Computed values

* Cd2OS [Pnma]: r²SCAN lattice parameter a 5.912 Å, b 3.707 Å, c-axis lattice parameter 13.82 Å, mass per unit volume 5.985 g/cm³, average distance from each atom to its closest neighbor 2.270 Å
* LaRh2NiB [P4/mmm]: GGA-PBEsol lowest zone-center optical phonon frequency (negative if imaginary) 79.14 cm-1, e-ph resistivity at 300 K (I ∥ ab) 14.19 μΩ·cm, c-axis resistivity due to electron-phonon scattering at 300 K 23.61 μΩ·cm, e-ph coupling constant 0.163, electron mean free path (EMFP) at 300 K 36.44 nm